Computed values

At the PBEsol on HSE06 geometries level, a substitutional C impurity at the O site in ZnO (charge -1, spin 1/2, about C1 symmetry, nucleus: O with 4 Zn at 1.95 to 2.03 Å, 3.24 Å from the atom with the most spin, mean of 2 alike) shows an isotropic ¹⁷O hyperfine coupling a of -12.0 MHz, an axial ¹⁷O hyperfine coupling b (A∥ = a + 2b) of -4.75 MHz, a quadrupole coupling eQVzz/h of ¹⁷O of 0.28 MHz and a net spin on the atom (in its Voronoi cell) of 0.029 electrons.
At the PBEsol on HSE06 geometries level, the Hf-vacancy pair (Hf_Si–v_O) in alpha-quartz SiO2 (charge +1, spin 1/2, about C1 symmetry, nucleus: O with 2 Si at 1.59 to 1.65 Å, 1.59 Å from the atom with the most spin) (remark: this charge is never the stable one) shows an isotropic ¹⁷O hyperfine coupling a of -52.7 MHz, an axial ¹⁷O hyperfine coupling b (A∥ = a + 2b) of -12.3 MHz, a quadrupole coupling eQVzz/h of ¹⁷O of -4.88 MHz and a net spin on the atom (in its Voronoi cell) of 0.080 electrons.